Calculated properties

## Nb6AsP5 in Imm2, (010) surface, 15.1 Å film
PBE results
remark: doubtful: it includes the strain energy of another functional's geometry
surface energy: 2.8 J/m2